First-principles data

| compound | space group | functional | result | experiment |
|---|---|---|---|---|
| TiFe4Sn | F-43m | DFT-r2SCAN | site moments (Ti) -1.26 μB; site moments (Fe) 2.55 μB; site moments (Sn) -0.06 μB | - |
| UBi2 | P4/nmm | r2SCAN+rVV10 | largest spin moment within a sphere 2.49 μB | ordered moment = 2.1 μB (for U, 80 K) |